First-principles data

| Compound | Symmetry | Theory | Average Bader charge of Th [e] | Average Bader charge of Fe [e] | Average Bader charge of In [e] |
|---|---|---|---|---|---|
| InFe₂Th₂ | Cmmm, orthorhombic | DFT-r2SCAN | 1.30 | -0.85 | -0.90 |